First-principles data

* calcium palladium aluminum silicide (CaPdAlSi$_2$) [I$\bar{4}$m2, No. 119], (100) surface, 4.1 Å thick film: r²SCAN average nearest-neighbour interatomic distance 2.544 Å, vertical distance between the film's topmost and bottommost nuclei 2.297 Å, separation of the closest pair of atoms 2.385 Å
* UPS [P4/nmm], (100) surface, 7.4 Å film: LDA+SOC D(E) averaged from about 0.2 eV below to about 0.2 eV above E$_F$ 1.898 states/eV per atom, highest spin moment of any atom 1.239 μ_B, largest orbital moment magnitude on any atom 1.703 μ_B
* intermetallic RuIn$_3$ [Pnma, No. 62]: r²SCAN cell length a 7.336 Å, cell length b 8.521 Å, c 5.297 Å, density 8.936 g cm⁻³, average nearest-neighbour interatomic distance 2.725 Å, separation of the closest pair of atoms 2.708 Å
* indium gallium aluminum arsenide (In$_4$GaAl$_2$As$_7$) [P1, No. 1], Al$_{As}$ (q = 0) (site 7 of 7), 28-site supercell: HSE03 calculated maximum gap around the Fermi energy 0.516 eV, calculated highest occupied to lowest unoccupied eigenvalue gap 0.000 eV, net spin magnetic moment per cell 0.000 μ_B, highest spin moment of any atom 0.000 μ_B